Calculated properties

[ωB97M-V//ωB97X-D3(BJ)] gas-phase reaction SiBr2I⁻ → SiBr2 + I⁻ (remark: not checked against measurements): ΔE of dissociation at 0 K = 1.58 eV
[ωB97M-V//ωB97X-D3(BJ)] the gas-phase dissociation AlCl2(OtBu)⁻ → AlCl(OtBu)⁻ + Cl (remark: not checked against measurements): ΔE of dissociation at 0 K = 3.87 eV
[ωB97M-V//ωB97X-D3(BJ)] gas-phase dissociation Hf(NMe2)3(NEtMe)⁻ → Hf(NMe2)2(NEtMe) + NMe2⁻ (remark: not checked against measurements; the ion is at best metastable): ΔE of dissociation at 0 K = 3.00 eV
[ωB97M-V//ωB97X-D3(BJ)] gas-phase dissociation MgCp(SH)⁺ → MgCp⁺ + SH (remark: not checked against measurements): ΔE of dissociation at 0 K = 1.53 eV
[ωB97M-V//ωB97X-D3(BJ)] rearranged GaHF2⁺ → GaF2⁺ + H (gas phase) (remark: not checked against measurements): ΔE of dissociation at 0 K = 2.56 eV
[ωB97M-V//ωB97X-D3(BJ)] removal of one neutral chlorine atom from HfCl3(NH3)⁺ in vacuum to leave HfCl2(NH3)⁺ (remark: not checked against measurements): ΔE of dissociation at 0 K = 5.30 eV
[ωB97M-V//ωB97X-D3(BJ)] removal of one neutral hydrogen atom from HfH2F⁺ in vacuum to leave HfHF⁺ (remark: not checked against measurements): ΔE of dissociation at 0 K = 2.96 eV
[ωB97M-V//ωB97X-D3(BJ)] the gas-phase dissociation SiCl(OH)3⁺ → Si(OH)3 + Cl⁺ (remark: not checked against measurements): ΔE of dissociation at 0 K = 7.17 eV
[ωB97M-V//ωB97X-D3(BJ)] removal of one neutral iodine atom from CF2I⁺ in vacuum to leave CF2⁺ (remark: not checked against measurements): ΔE of dissociation at 0 K = 4.00 eV
[ωB97M-V//ωB97X-D3(BJ)] the gas-phase dissociation CoCp(PH3)⁺ → Co(PH3) + Cp⁺ (remark: not checked against measurements; a ground state's spin is unsure): ΔE of dissociation at 0 K = 5.97 eV
[ωB97M-V//ωB97X-D3(BJ)] the gas-phase dissociation RhF2(NH2)⁺ → RhF2⁺ + NH2 (remark: not checked against measurements; a ground state's spin is unsure): ΔE of dissociation at 0 K = 2.76 eV
[ωB97M-V//ωB97X-D3(BJ)] reaction CFBrI2⁺(g, rearranged) → CFBrI(g) + I⁺(g) (remark: not checked against measurements): ΔE of dissociation at 0 K = 2.80 eV
[ωB97M-V//ωB97X-D3(BJ)] the gas-phase dissociation TiCl4(NH3)⁺ → TiCl4⁺ + NH3 (remark: not checked against measurements): ΔE of dissociation at 0 K = 2.11 eV
[ωB97M-V//ωB97X-D3(BJ)] PtCl2⁺ → Cl⁺ + PtCl in the gas phase (remark: not checked against measurements): ΔE of dissociation at 0 K = 5.76 eV
[ωB97M-V//ωB97X-D3(BJ)] the gas-phase dissociation SbClBr2⁺ → SbBr2 + Cl⁺ (remark: not checked against measurements): ΔE of dissociation at 0 K = 6.30 eV
[ωB97M-V//ωB97X-D3(BJ)] the gas-phase dissociation BMe2Et⁺ → BMeEt⁺ + CH3 (remark: not checked against measurements): ΔE of dissociation at 0 K = 0.97 eV